Computed values

Q: What does rev-vdW-DF2 give for solid Y(C2H12B2N)3(thf) (C2H12B2N has SMILES [BH3-][N+]([BH3-])(C)C) (molecular crystal, space group Pca21, 8 formula units per primitive cell)?
A: The average yttrium–oxygen bond length is 2.447 angstrom, the average yttrium–boron bond length is 2.783 angstrom, the shortest intermolecular d(H···H) is 1.90 angstrom, the nearest C–H distance between neighboring molecules is 2.72 angstrom and the nearest B–H distance between neighboring molecules is 2.89 angstrom.